HISS predicts that nitrogen incorporated in place of oxygen in a low-density amorphous InGaZnO4 network (mass density 5.53 g/cm³) (fourfold O site in the pristine host, with Ga at 1.87 Å and In at 2.11, 2.24 and 2.42 Å) (remark: a learned potential made the glass; not checked against measurements, and a related check on crystals missed; a single hole may be bound too weakly; one site in one model; includes a lasting rearrangement of the glass) has a charge-state transition level (+1/0) under the CBM of 0.80 eV and a charge-state transition level (+1/0) referenced to the VBM of 2.50 eV.